Calculated properties

crystal & symmetry & functional & result & experimental value \\
\hline
ZnCr$_{2}$Se$_{4}$ & P6$_{3}$mc, hexagonal & DFT-r2SCAN & density 5.54 g/cm³; energy above competing phases 35 meV/atom; cohesive energy 3.48 eV/atom & ZnCr2Se4 (spinel, Fd-3m): density 5.55 g/cm³ (X-ray) \\
Na$_{2}$ZnSnSe$_{4}$ & I$\bar{4}$, tetragonal & r2SCAN+rVV10 & formation energy -0.89 eV/atom & - \\
Cs$_{2}$BaVBr$_{6}$ & P2$_{1}$/c, monoclinic & DFT-PBE & formation energy -1.63 eV/atom & - \\
ordered K$_{0.5}$Na$_{0.5}$ScTe$_{2}$ & R$\bar{3}$m, rhombohedral & r2SCAN+rVV10 & net magnetic moment 0.00 μB/atom & - \\
Na$_{2}$HgGeSe$_{4}$ & I$\bar{4}$, tetragonal & DFT-r2SCAN & density 4.56 g/cm³; energy above competing phases 24 meV/atom; cohesive energy 2.79 eV/atom & - \\
Tl2NiMnCl6 & P4/mmm & r2SCAN+U+rVV10 & largest atomic moment 4.38 μB; magnetisation 0.00 T; lead of parallel spins over the best other order -98 meV per magnetic atom & - \\
K$_{2}$Cu$_{3}$P$_{2}$ & R$\bar{3}$m, rhombohedral & DFT-HSE06 & volume 27.0 Å³/atom & - \\
Rb2NaRhF6 & Fm-3m & DFT-HSE06 & computed band gap 4.49 eV & - \\
SiO2 & I4/mcm & DFT-PBE & net magnetic moment 0.00 μB/atom & - \\
HfSeBr2 & C2/m & DD-r2SCANH with spin-orbit coupling & computed band gap 2.75 eV & - \\
NaNiCrCl$_{6}$ & P$\bar{3}$1c, trigonal & DFT-PBE & net magnetic moment 0.00 μB/atom & - \\
Ca$_{2}$EuSbO$_{6}$ & R3, rhombohedral & DFT-r2SCAN & largest atomic moment 5.95 μB; magnetisation 0.51 T; lead of parallel spins over the best other order 1 meV per magnetic atom & - \\